Task: estimate the rVV10 result for Si2H2Cl4 [P21/c].
Answer: volume per atom 22.3 Å3/atom

Q: What does r²SCAN give for CaB4O7 [Cmcm] (+3.6% biaxial strain in the (001) plane)?
A: The calculated Eg is 7.08 eV.

Q: What does SCAN+rVV10 give for Ge1 Hg2 P4 Si1 [I4̄]?
A: The directionally averaged hole effective mass (harmonic mean) is 0.176 m₀.

Q: What does MS-B86bl give for C4 Nb2 Ti3 [C2/m] (remark: doubtful: it includes the strain energy of another functional's geometry)?
A: The E_f is -0.81 eV atom⁻¹.